Calculated properties

Formula & Symmetry & Case & Functional & Calculated bandgap energy [eV] \\
\hline
ZrGe3O8 & C222 & -3% biaxial strain in the (100) plane, other dimensions held & HSE06@PBE & 4.8 \\